Calculated properties

- NaLa2Rh3PdGe3 in P-4m2, (112) surface: DFT (r2SCAN) surface formation energy 0.89 J/m2
- monoclinic AsP3Si2Zn2 in C2: r²SCAN+rVV10 incompressibility 92 GPa